Computed values

formula; space group; case; method; remark; substitution energy E_sub [eV]
orthorhombic copper germanate; #51; Cl incorporated on the O sublattice (ClO) (3-fold site), sublattice concentration 1/24; rVV10; not the ground state; 1.13
SrN; C2/m; O substituting for N (6-fold site), 1 in 16; SevenNet-l3i5 (machine-learned potential); -; -4.09
CdHg2S6Zn3; #156; In incorporated on the Zn sublattice (InZn) (site 1 of 3), sublattice concentration 1/12; DFT (r2SCAN); doubtful; 1.10
ordered PtS0.25Se1.5Te0.25; #1; Sb incorporated on the S sublattice (SbS), sublattice concentration 1/4; rVV10; -; 0.29
Sc3Pt3CuGe2; P31m; Zr substituting for Sc, 1 in 9; DFT (r2SCAN); -; 0.29
ordered Hf0.5Ti0.5TaSe4; -; Br incorporated on the Se sublattice (BrSe) (site 1 of 8) in a sheet, sublattice concentration 1/32; DFT (r2SCAN); -; -0.56
GeS3Se3Sn2; #156; Cl incorporated on the Se sublattice (ClSe) (site 2 of 3), sublattice concentration 1/12; rVV10; -; -1.54
X1-lanthanum oxyorthosilicate; -; Ca incorporated on the La sublattice (CaLa) (8-fold site), sublattice concentration 1/8; hybrid DFT (HSE06); -; 4.41
AgAl4Au3La2; #21; Sn incorporated on the Al sublattice (SnAl) (site 2 of 3), sublattice concentration 1/12; DFT-PBEsol; -; 0.26
AlNb5; #12; Cd incorporated on the Al sublattice (CdAl), sublattice concentration 1/4; mBEEF; doubtful: it includes the strain energy of another functional's geometry; 1.24
Br4Li2Mn; #65; Pt incorporated on the Li sublattice (PtLi), sublattice concentration 1/8; r2SCAN+rVV10; -; 5.26
ordered Mg0.375Zn0.625S0.625Se0.375; #6; Li incorporated on the Zn sublattice (LiZn) (site 4 of 5), sublattice concentration 1/10; DFT (r2SCAN); -; 0.52
MoNbSn4; #140; Sb incorporated on the Sn sublattice (SbSn), sublattice concentration 1/16; hybrid DFT (HSE06); -; -0.29
Mo3S4Se4Ta; -; Te incorporated on the S sublattice (TeS) (site 2 of 4) in a sheet, sublattice concentration 1/12; PET-OMAD-S (machine-learned potential); -; 1.15
C2HfN3Zr4; #107; Ta incorporated on the Zr sublattice (TaZr) (site 3 of 4), sublattice concentration 1/20; PET-OMat-S (machine-learned potential); -; 0.55
Hf2Mg2Pt3; #166; Ta incorporated on the Hf sublattice (TaHf), sublattice concentration 1/8; hybrid DFT (HSE06); -; 1.56
Y3Sc2InN6; Cm; O substituting for N (next to 2 In, 3 Sc and 1 Y), 1 in 12; SevenNet-0+D3(BJ) (machine-learned potential); -; -2.59
AlMg5Pd; #123; Sn incorporated on the Mg sublattice (SnMg) (14-fold site), sublattice concentration 1/20; BEEF-vdW; doubtful: it includes the strain energy of another functional's geometry; 0.16
magnesium ferrite (MgFe2O4); #10; Ru incorporated on the Fe sublattice (RuFe), sublattice concentration 1/8; WC; doubtful: it includes the strain energy of another functional's geometry; 2.95
Ge11Si; #5; As incorporated on the Si sublattice (AsSi), sublattice concentration 1/4; DFT-PBEsol; doubtful; 0.23
CsFO7P2Si; #4; Ge incorporated on the P sublattice (GeP) (site 2 of 2), sublattice concentration 1/8; PET-OMat-S (machine-learned potential); -; 3.85
Ag4Au5; #139; Hg incorporated on the Au sublattice (HgAu) (next to 4 Ag and 8 Au), sublattice concentration 1/15; hybrid DFT (HSE06); doubtful: it includes the strain energy of another functional's geometry; 0.17
MgAg2SnSe4; I-42m; Pb substituting for Ag, 1 in 10; DFT-PBEsol; -; 0.40
Au4Cu; #139; Pt incorporated on the Au sublattice (PtAu) (next to 8 Au and 4 Cu), sublattice concentration 1/20; DFT-PBEsol; -; -0.13
wolframite-type gallium tantalate; -; Ag incorporated on the Ta sublattice (AgTa), sublattice concentration 1/8; DFT-PBEsol; -; 12.26
YbNiSb; F-43m; Co substituting for Ni, 1 in 8; DFT (r2SCAN); doubtful; 0.74
ordered Ge0.5SiSn0.5C; #25; B incorporated on the C sublattice (BC) (next to 4 Si), sublattice concentration 1/8; SOGGA; -; 0.41
Al2C5Hf2Ti2; #166; O incorporated on the C sublattice (OC) (5-fold site), sublattice concentration 1/15; DFT-PBEsol; -; -4.21
Ta2Nb4CN5; P-6m2; Sb substituting for N (site 1 of 3), 1 in 20; hybrid DFT (HSE06); -; 9.92
ordered Si1.5Sn0.5C; #156; B incorporated on the C sublattice (BC) (site 2 of 4), sublattice concentration 1/12; DFT (r2SCAN); -; -1.12
A15 PtV3; -; W incorporated on the Pt sublattice (W(Pt)), sublattice concentration 1/8; DFT (r2SCAN); -; 1.21
C2RhU2; #139; B incorporated on the C sublattice (BC), sublattice concentration 1/10; DFT (r2SCAN); doubtful; 1.10